Zn2SeTe (R3m), biaxial ε∥ = +1.5%, (0001) plane / DFT-PBEsol / E_strained − E_unstrained: 3.593 meV/atom / mean biaxial stress (tension positive): 1.612 GPa
TiMoSTe3 (P3m1), under uniaxial strain of -2.25% in the [0001] direction / rev-vdW-DF2 / E_strained − E_unstrained: 1.748 meV/atom / σ (uniaxial, tension positive): -1.013 GPa
BiSbTe3, ultrathin sheet, uniaxial strain of -1.5% in the sheet plane, transverse to the shortest primitive vector / DFT-PBEsol / E_strained − E_unstrained: 1.350 meV/atom / uniaxial stress (tension positive): -0.829 N/m
Ti2TaAl3 (Pmmm), (100) plane strained biaxially by +3%, remaining dimensions unchanged / SevenNet-0 (machine-learned potential) / E_strained − E_unstrained: 24.87 meV/atom / mean biaxial stress (tension positive): 7.450 GPa